Simulation summary

Calculations on Hf(cyclo[CCHCHCHCH])Cp adsorbed on Hf/N-terminated HfN(100) with rev-vdW-DF2 yield a closest Hf(ads)–N(surf) contact of 2.13 Å, a shortest adsorbate-surface Hf-Hf bond length of 3.04 Å, a closest C(ads)–Hf(surf) contact of 2.35 Å, a longest Hf–C bond in the adsorbed species of 2.54 Å and a r_max(C–C), adsorbate-internal bonds of 1.46 Å.